formula & symmetry & case & theory & result \\
\hline
SnMg2F6 & P-62m & - & GGA-PBEsol & frequency of the lowest Γ-point optical mode (negative values denote imaginary frequencies) 49.77 cm^-1; average electronic part of the relative permittivity 2.586; long-wavelength refractive index n_∞ averaged over polarisation directions 1.608; optical birefringence (extraordinary minus ordinary) 0.023 \\
CdAuP & P63/mmc & - & MACE-MPA-0 (machine-learned potential) & frequency of the lowest Γ-point optical mode (negative values denote imaginary frequencies) -91.90 cm^-1 \\
Sr3Y4O9 & R3 & - & MACE-MPA-0 (machine-learned potential) & frequency of the lowest Γ-point optical mode (negative values denote imaginary frequencies) 81.72 cm^-1 \\
TaCu & P4/nmm & - & MACE-MPA-0 (machine-learned potential) & frequency of the lowest Γ-point optical mode (negative values denote imaginary frequencies) 64.65 cm^-1 \\
AsFBr2 & Cm & - & rev-vdW-DF2 & frequency of the lowest Γ-point optical mode (negative values denote imaginary frequencies) 35.31 cm^-1 \\
HgMn2GeO6 & R3 & - & PET-OMat-S (machine-learned potential) & frequency of the lowest Γ-point optical mode (negative values denote imaginary frequencies) 65.86 cm^-1 \\
Fe2Pd3Pt2Ni & Amm2 & - & EAM (force field) & frequency of the lowest Γ-point optical mode (negative values denote imaginary frequencies) 75.03 cm^-1 \\
C15H10O2 & P-1 & under 1 GPa pressure & HSE06+D3(BJ) & frequency of the lowest Γ-point optical mode (negative values denote imaginary frequencies) 39.97 cm^-1 \\
TlAlF6 & R-3 & - & GGA-PBEsol & frequency of the lowest Γ-point optical mode (negative values denote imaginary frequencies) 128.3 cm^-1; average electronic part of the relative permittivity 2.546; long-wavelength refractive index n_∞ averaged over polarisation directions 1.596; optical birefringence (extraordinary minus ordinary) 0.018 \\
Pt2NiPdGe2 & P-4m2 & - & MACE-MPA-0 (machine-learned potential) & frequency of the lowest Γ-point optical mode (negative values denote imaginary frequencies) 37.25 cm^-1 \\
Sc2Co3Sn2 & R3m & - & PET-OMat-S (machine-learned potential) & frequency of the lowest Γ-point optical mode (negative values denote imaginary frequencies) 106.0 cm^-1 \\
AuCu2Ag & P4/mmm & - & EAM (force field) & frequency of the lowest Γ-point optical mode (negative values denote imaginary frequencies) 91.71 cm^-1 \\
Au7Ni3 & C2/m & - & MACE-MPA-0 (machine-learned potential) & frequency of the lowest Γ-point optical mode (negative values denote imaginary frequencies) 40.54 cm^-1 \\
TiPt7 & I4/mmm & - & EAM (force field) & frequency of the lowest Γ-point optical mode (negative values denote imaginary frequencies) 68.02 cm^-1 \\
Co2PtNi & Amm2 & - & SevenNet-l3i5 (machine-learned potential) & frequency of the lowest Γ-point optical mode (negative values denote imaginary frequencies) 45.30 cm^-1 \\
KTlBr2 & R-3m & - & SOGGA11-X & frequency of the lowest Γ-point optical mode (negative values denote imaginary frequencies) 41.49 cm^-1 \\
CsNa2PO4 & I-42m & - & GGA-PBEsol & frequency of the lowest Γ-point optical mode (negative values denote imaginary frequencies) 88.20 cm^-1; average electronic part of the relative permittivity 2.635; long-wavelength refractive index n_∞ averaged over polarisation directions 1.623; optical birefringence (extraordinary minus ordinary) 0.013 \\
Mo3MnIn2C2 & P3m1 & - & PET-OMat-S (machine-learned potential) & frequency of the lowest Γ-point optical mode (negative values denote imaginary frequencies) 62.43 cm^-1 \\
WTi4 & C2/m & - & EAM (force field) & frequency of the lowest Γ-point optical mode (negative values denote imaginary frequencies) 94.78 cm^-1 \\
GeSi6C6Sn & R3m & - & SevenNet-0 (machine-learned potential) & frequency of the lowest Γ-point optical mode (negative values denote imaginary frequencies) 50.03 cm^-1 \\
CrCo5 & Amm2 & - & MACE-MPA-0 (machine-learned potential) & frequency of the lowest Γ-point optical mode (negative values denote imaginary frequencies) 118.8 cm^-1 \\
HgCdSTe & R3m & -2% biaxial strain parallel to (0001) & r²SCAN & frequency of the lowest Γ-point optical mode (negative values denote imaginary frequencies) 21.09 cm^-1 \\
Al4V3C6 & R-3m & - & SevenNet-l3i5 (machine-learned potential) & frequency of the lowest Γ-point optical mode (negative values denote imaginary frequencies) -88.13 cm^-1 \\
Na2NbVS4 & P-6m2 & - & GGA-PBEsol & frequency of the lowest Γ-point optical mode (negative values denote imaginary frequencies) 57.75 cm^-1 \\